DFT results

HSE06 predicts that Zn₂SnSiN₄ [Pc] has a computed Eg (direct) of 2.98 eV and a computed Eg (with SOC) of 2.89 eV.
r2SCAN+rVV10 gives scheelite-type NaBiMo₂O₈ [I4̄] (remark: no self-trapped carrier was found) a hole self-trapping energy of 0.00 eV.
r2SCAN predicts that Ta₂Mo₃Ni₇P₁₁S₂ [P3m1] has a volume per atom of 14.0 Å^3/atom.
r2SCAN predicts that the (20-21) surface of Fe2P-type Pt2Ge [P-62m] has a surface energy σ of 1.24 J/m².
r2SCAN gives SrBiO3 [P21/c] a bulk modulus K of 122 GPa.
r2SCAN+D4 predicts that a (0001)-oriented surface of Ac₃Ge₂C₁₂ [P3̄m1] has a work function Φ of 3.56 eV.
band alignment (HSE06, as a correction to r2SCAN) gives a (0 0 1)-oriented surface of yttrium monoaluminate [C2/c] an E_CBM − E_CBM(GaAs) at the HSE06 level of 3.16 eV, a hole barrier height Φh from GaAs (HSE06) of 2.55 eV and a HSE06 limiting barrier height from GaAs at the most stable surface of 2.55 eV.
r2SCAN gives AgAl₅S₈ [F4̄3m] a shear modulus of 37 GPa and a Young's modulus E of 97 GPa.